Simulation summary

formula  symmetry  system  theory  remark  result
NbSe2Cl2  No. 2  electrons as charge carriers  HSE06+SOC  -  Seebeck coefficient (1e+18 cm⁻³ doping, 600 K) -725 μV K⁻¹; Seebeck coefficient (1e+19 cm⁻³ doping, 600 K) -527 μV K⁻¹; Seebeck coefficient (1e+20 cm⁻³ doping, 600 K) -328 μV K⁻¹; Seebeck coefficient (1e+21 cm⁻³ doping, 600 K) -131 μV K⁻¹
BaVO2(PO4)  No. 14  free holes  r²SCAN+SOC  -  Seebeck coefficient (1e+18 cm⁻³ doping, 600 K) 744 μV K⁻¹; Seebeck coefficient (1e+19 cm⁻³ doping, 600 K) 546 μV K⁻¹; Seebeck coefficient (1e+20 cm⁻³ doping, 600 K) 349 μV K⁻¹; Seebeck coefficient (1e+21 cm⁻³ doping, 600 K) 158 μV K⁻¹
CaMg2CrN4  No. 31  electrons as charge carriers  r²SCAN+SOC  -  Seebeck coefficient (1e+18 cm⁻³ doping, 600 K) -788 μV K⁻¹; Seebeck coefficient (1e+19 cm⁻³ doping, 600 K) -590 μV K⁻¹; Seebeck coefficient (1e+20 cm⁻³ doping, 600 K) -392 μV K⁻¹; Seebeck coefficient (1e+21 cm⁻³ doping, 600 K) -195 μV K⁻¹
CdGa4P4S  No. 160  free holes  HSE06+SOC  -  Seebeck coefficient (1e+18 cm⁻³ doping, 600 K) 580 μV K⁻¹; Seebeck coefficient (1e+19 cm⁻³ doping, 600 K) 383 μV K⁻¹; Seebeck coefficient (1e+20 cm⁻³ doping, 600 K) 198 μV K⁻¹; Seebeck coefficient (1e+21 cm⁻³ doping, 600 K) 76 μV K⁻¹
cadmium monouranate (CdUO4)  No. 65  electrons as charge carriers  r²SCAN+SOC  The electrons are so heavy that they may hop rather than move in bands, which the calculation assumes  Seebeck coefficient (1e+18 cm⁻³ doping, 600 K) -829 μV K⁻¹; Seebeck coefficient (1e+19 cm⁻³ doping, 600 K) -631 μV K⁻¹; Seebeck coefficient (1e+20 cm⁻³ doping, 600 K) -432 μV K⁻¹; Seebeck coefficient (1e+21 cm⁻³ doping, 600 K) -232 μV K⁻¹
Y3AuO6  No. 2  free holes  HSE06+SOC  -  Seebeck coefficient (1e+18 cm⁻³ doping, 600 K) 763 μV K⁻¹; Seebeck coefficient (1e+19 cm⁻³ doping, 600 K) 565 μV K⁻¹; Seebeck coefficient (1e+20 cm⁻³ doping, 600 K) 369 μV K⁻¹; Seebeck coefficient (1e+21 cm⁻³ doping, 600 K) 184 μV K⁻¹
NaInSe2  R-3m  holes  HSE06+SOC  -  Seebeck coefficient (1e+18 cm⁻³ doping, 600 K) 744 μV K⁻¹; Seebeck coefficient (1e+19 cm⁻³ doping, 600 K) 546 μV K⁻¹; Seebeck coefficient (1e+20 cm⁻³ doping, 600 K) 349 μV K⁻¹; Seebeck coefficient (1e+21 cm⁻³ doping, 600 K) 159 μV K⁻¹
beta-silver orthovanadate  -  free holes  HSE06+SOC  -  Seebeck coefficient (1e+18 cm⁻³ doping, 600 K) 758 μV K⁻¹; Seebeck coefficient (1e+19 cm⁻³ doping, 600 K) 560 μV K⁻¹; Seebeck coefficient (1e+20 cm⁻³ doping, 600 K) 363 μV K⁻¹; Seebeck coefficient (1e+21 cm⁻³ doping, 600 K) 174 μV K⁻¹
BaSc2Si3O10  No. 11  free holes  r²SCAN+SOC  The holes are so heavy that they may hop rather than move in bands, which the calculation assumes  Seebeck coefficient (1e+18 cm⁻³ doping, 600 K) 779 μV K⁻¹; Seebeck coefficient (1e+19 cm⁻³ doping, 600 K) 580 μV K⁻¹; Seebeck coefficient (1e+20 cm⁻³ doping, 600 K) 382 μV K⁻¹; Seebeck coefficient (1e+21 cm⁻³ doping, 600 K) 187 μV K⁻¹
cubic potassium cadmium trifluoride  No. 221  electrons as charge carriers  r²SCAN+SOC  -  Seebeck coefficient (1e+18 cm⁻³ doping, 600 K) -487 μV K⁻¹; Seebeck coefficient (1e+19 cm⁻³ doping, 600 K) -291 μV K⁻¹; Seebeck coefficient (1e+20 cm⁻³ doping, 600 K) -118 μV K⁻¹
Sr2Ca2BiSbO  I4mm  electrons  HSE06+SOC  -  Seebeck coefficient (1e+18 cm⁻³ doping, 600 K) -420 μV K⁻¹; Seebeck coefficient (1e+19 cm⁻³ doping, 600 K) -229 μV K⁻¹; Seebeck coefficient (1e+20 cm⁻³ doping, 600 K) -83 μV K⁻¹
cubic double perovskite strontium aluminum tantalate  -  electrons as charge carriers  r²SCAN+SOC  -  Seebeck coefficient (1e+18 cm⁻³ doping, 600 K) -666 μV K⁻¹; Seebeck coefficient (1e+19 cm⁻³ doping, 600 K) -469 μV K⁻¹; Seebeck coefficient (1e+20 cm⁻³ doping, 600 K) -276 μV K⁻¹; Seebeck coefficient (1e+21 cm⁻³ doping, 600 K) -122 μV K⁻¹